compound  symmetry  system  functional  E_form [eV atom⁻¹]  expt.
Zr3AsN3  P-31m  -  DFT (r2SCAN)  -1.6  -
Mg2Sc3B4F  P3m1  spin polarisation off  DFT (r2SCAN)  -1.1  -
LuLaSiO5  P21/c  -  DFT (r2SCAN)  -3.6  -
AlGaIn2As4  I-4  -  hybrid DFT (HSE06)  -0.4  -
ScHf2Ge4VSe12  C2  -  r2SCAN+rVV10  -0.9  -
tetragonal WSrO4  -  -  r2SCAN+U  -2.8  formation enthalpy -1656 kJ/mol, or -2.861 eV/atom (tetragonal)
S4O11  P21  -  DFT (r2SCAN)  -1.1  -
Ga2BeSe4  Pmn21  -  r2SCAN+rVV10  -0.8  -
Hg9Cd5Zn6Te4S16  P-4  -  r2SCAN+rVV10  -0.5  -
beta-InSe  -  -  rev-vdW-DF2  -0.5  InSe (phase not stated): formation enthalpy -28.2 kcal/mol (298 K, combustion calorimetry)
V3InHg2Ag2O12  Cc  -  DFT (r2SCAN)  -1.7  -
In2VO8As  Amm2  -  DFT (r2SCAN)  -1.9  -
AlYSe2  R-3m  -  r2SCAN+rVV10  -1.2  -
Os3Ga2Sb5  I-43m  -  r2SCAN+rVV10  -0.1  -
GaCo4  P-1  -  DFT (r2SCAN)  0.0  -
RuAlO4  I41md  -  DFT (r2SCAN)  -2.0  -
O-form P2O5  -  -  DFT (r2SCAN)  -2.1  formation enthalpy -3096 kJ/mol for P4O10 (orthorhombic, 298 K)
Zr3C2Te  P63/mmc  -  DFT (r2SCAN)  -1.0  -
ZnMo6V2Ti2Ge3C8  Aem2  -  DFT (r2SCAN)  -0.3  -
WTiO5  P4/n  -  DFT (r2SCAN)  -2.7  -
LaSF  P63/mmc  -  DFT (r2SCAN)  -3.4  -
Nb2Ag2Hg7Pb5S4  P3m1  -  DFT (r2SCAN)  -0.3  -
GaCu2BS4  I-4  -  r2SCANh  -0.6  -
Cr3B2  Cmmm  spin polarisation off  DFT (r2SCAN)  -0.2  -
Al2SrTe4  I422  -  DFT (r2SCAN)  -1.0  -
Al8Zr9C6  P-3  -  DFT (r2SCAN)  -0.6  -
AlMo2Ti2  R-3m  -  DFT (r2SCAN)  -0.2  -
Y4Se5  I4/m  -  DFT (r2SCAN)  -2.1  -
Al3Be2Cu5Y2  Pmmn  -  DFT (r2SCAN)  -0.4  -
BiCs5O4  C2/m  -  r2SCAN+rVV10  -1.4  -
Ir2PbSn3Ge2  P21  -  DFT (r2SCAN)  -0.1  -
HoCoGe2  Cmcm  -  DFT (r2SCAN)  -0.6  -